First-principles data

| compound | space group | system | method | remark | result |
|---|---|---|---|---|---|
| one bismuth atom on free-standing graphene with a six-atom hole (one ring) whose 6 rim atoms each carry one fluorine atom | - | initial adsorption site, periodic layer of 72 atoms per supercell | r2SCAN+rVV10 | - | E_vac − EF on the atom's side 4.41 eV |
| adsorbed HCOO on the (10-15) surface of ruthenium | - | simulation cell of 1.35 nm² in the surface plane | rev-vdW-DF2 | lies above a mixture of thinner and denser layers in rev-vdW-DF2 | work function of the adsorbate-covered surface at 8.1 per nm² 4.40 eV; layer-averaged Bader charge of the adsorbates at a surface density of 8.1 nm⁻² -0.57 e |
| SiCl adlayer on Si-terminated TaSi2(10-12) | - | simulation cell of 1.53 nm² in the surface plane | rev-vdW-DF2 | - | work function of the adsorbate-covered surface at 0.7 per nm² 5.04 eV; layer-averaged Bader charge of the adsorbates at a surface density of 0.7 nm⁻² -0.33 e; work function of the adsorbate-covered surface at 2.6 per nm² 5.17 eV; layer-averaged Bader charge of the adsorbates at a surface density of 2.6 nm⁻² -0.27 e; work function of the adsorbate-covered surface at 3.9 per nm² 5.27 eV; layer-averaged Bader charge of the adsorbates at a surface density of 3.9 nm⁻² -0.27 e |
| adsorbed AlF on the (110) surface of molybdenum | - | simulation cell of 1.12 nm² in the surface plane | rev-vdW-DF2 | - | work function of the adsorbate-covered surface at 0.9 per nm² 5.38 eV; layer-averaged Bader charge of the adsorbates at a surface density of 0.9 nm⁻² 0.32 e; work function of the adsorbate-covered surface at 7.1 per nm² 4.80 eV; layer-averaged Bader charge of the adsorbates at a surface density of 7.1 nm⁻² 0.42 e; work function of the adsorbate-covered surface at 10.7 per nm² 4.91 eV; layer-averaged Bader charge of the adsorbates at a surface density of 10.7 nm⁻² 0.39 e |
| molybdenum disilicide (MoSi2) | I4/mmm | freestanding 0.68-nm-thick (110)-oriented thin film, slab of 3 atomic layers, ordered F adlayer (5.6 atoms/nm²) on the top surface | PBEsol on rescaled r2SCAN geometries | this method missed its lab check on elements' work functions | electron work function W, mean of the top and bottom sides 4.92 eV |
| pseudomorphic Os/WC(0001) with a clean, W-terminated substrate | - | 1 ML coverage | r2SCAN+rVV10 | - | work function (WF) 4.55 eV; shortest distance between the first layer and substrate W atoms 2.63 Å; QTAIM (Bader) charge per atom of the first layer -0.48 e; unsigned Hirshfeld spin moment per atom in the outermost layer 0.00 Bohr magnetons; d-band center of the topmost atomic layer (EF = 0) -0.97 eV |
| PF3 overlayer on the Si-terminated (011) face of IrSi (b < a < c axis setting) | - | simulation cell of 1.57 nm² in the surface plane | rev-vdW-DF2 | - | work function of the adsorbate-covered surface at 2.5 per nm² 5.24 eV; layer-averaged Bader charge of the adsorbates at a surface density of 2.5 nm⁻² 0.03 e; work function of the adsorbate-covered surface at 3.2 per nm² 5.26 eV; layer-averaged Bader charge of the adsorbates at a surface density of 3.2 nm⁻² 0.04 e; work function of the adsorbate-covered surface at 3.8 per nm² 5.29 eV; layer-averaged Bader charge of the adsorbates at a surface density of 3.8 nm⁻² 0.04 e |
| titanium disilicide (TiSi2) | Cmcm | suspended 0.55 nm diameter [100]-oriented nanowire, 6 atoms/cell, cell formula Ti2Si4 | RPBE on rescaled r2SCAN geometries | this method missed its lab check on elements' work functions | WF 3.69 eV |
| Me-amd-covered Ni/Si-terminated NiSi(111) | - | 1.54 nm² cell, Me-amd: N,N'-dimethylacetamidinate | rev-vdW-DF2 | the surface itself rearranges; a forced packing, past saturation | work function of the adsorbate-covered surface at 5.2 per nm² 2.69 eV; layer-averaged Bader charge of the adsorbates at a surface density of 5.2 nm⁻² -0.74 e |
| rhodium (Rh) | Fm-3m | freestanding 1.75-nm-thick (110)-oriented thin film, 13-atomic-layer-thick film | RPBE on rescaled r2SCAN geometries | this method missed its lab check on elements' work functions | WF 4.48 eV |
| an adlayer of N(CH3)2 on N/Ti-terminated TiN(100) | - | 1.07 nm² cell | rev-vdW-DF2 | the surface itself rearranges; a forced packing, past saturation | work function of the adsorbate-covered surface at 7.5 per nm² 3.20 eV; layer-averaged Bader charge of the adsorbates at a surface density of 7.5 nm⁻² -0.47 e |
| epitaxial Zn strained to the in-plane lattice of Nb(100) | - | 2 ML | r2SCAN+rVV10 | - | work function (WF) 4.25 eV; shortest distance between the first layer and substrate Nb atoms 2.83 Å; QTAIM (Bader) charge per atom of the first layer -0.30 e; unsigned Hirshfeld spin moment per atom in the outermost layer 0.00 Bohr magnetons |